Calculated properties

orthorhombic Ga₅Co₆Ge (Cmmm, orthorhombic) by r2SCAN meta-GGA → mean Bader charge (Co) -0.30 e, mean Bader charge (Ga) 0.35 e, mean Bader charge (Ge) 0.04 e
cubic Rh₂HgSe₄ (Fd3̄m, cubic) by r2SCAN meta-GGA → mean Bader charge (Hg) 0.39 e, mean Bader charge (Rh) 0.38 e, mean Bader charge (Se) -0.28 e
monoclinic Ag₃IBr₆ (P2₁, monoclinic) by r2SCAN+rVV10 → mean Bader charge (Ag) 0.53 e, mean Bader charge (I) 0.61 e, mean Bader charge (Br) -0.37 e
triclinic Ti₃Mn₅Ca₅Sr₃O₂₄ (P1, triclinic) by r2SCAN+U → mean Bader charge (Sr) 1.61 e, mean Bader charge (Ca) 1.62 e, mean Bader charge (Mn) 2.02 e, mean Bader charge (Ti) 2.37 e, mean Bader charge (O) -1.25 e
rhombohedral MnRaF₆ (R3̄m, rhombohedral) by r2SCAN+U → mean Bader charge (Ra) 1.83 e, mean Bader charge (Mn) 2.27 e, mean Bader charge (F) -0.68 e
monoclinic ReSrN₃ (C2/c, monoclinic) by r2SCAN meta-GGA → mean Bader charge (Sr) 1.60 e, mean Bader charge (Re) 2.30 e, mean Bader charge (N) -1.30 e
trigonal PtNaTeO₆ (P3̄1c, trigonal) by r2SCAN meta-GGA → mean Bader charge (Na) 0.90 e, mean Bader charge (Pt) 1.81 e, mean Bader charge (Te) 3.33 e, mean Bader charge (O) -1.01 e
monoclinic WMnO₄ (C2/c, monoclinic) by r2SCAN+U+rVV10 → mean Bader charge (Mn) 1.63 e, mean Bader charge (W) 3.12 e, mean Bader charge (O) -1.19 e
rhombohedral UAc₂LiSe₆ (R3, rhombohedral) by r2SCAN+rVV10 → mean Bader charge (Li) 0.89 e, mean Bader charge (Ac) 2.06 e, mean Bader charge (U) 1.97 e, mean Bader charge (Se) -1.16 e
orthorhombic Pt₂Ir₃V₃ (Immm, orthorhombic) by r2SCAN meta-GGA → mean Bader charge (V) 1.23 e, mean Bader charge (Ir) -0.86 e, mean Bader charge (Pt) -0.54 e
tetragonal CuVSb (P4/nmm, tetragonal) by r2SCAN meta-GGA → mean Bader charge (V) 0.79 e, mean Bader charge (Cu) -0.29 e, mean Bader charge (Sb) -0.51 e
cubic ScCa₆S₈ (Fm3̄m, cubic) by r2SCAN meta-GGA → mean Bader charge (Ca) 1.52 e, mean Bader charge (Sc) 1.88 e, mean Bader charge (S) -1.37 e